ordered HfIn0.5Al0.5 in P4/mmm, No. 123 | hybrid DFT (HSE06) | calculated Eg: 0.00 eV
ZrVRh6 in P4/mmm, neutral Zr-on-V antisite, 32-atom cell, from the pure elements | MACE-MPA-0 (machine-learned potential) | ΔEf: -1.02 eV